tetragonal Rh2HfAl (space group #139) | DFT (r2SCAN) | density 11.14 g/cm³ | energy above competing phases -38 meV/atom | cohesive energy 6.30 eV/atom | states at Fermi level 0.27 per eV per atom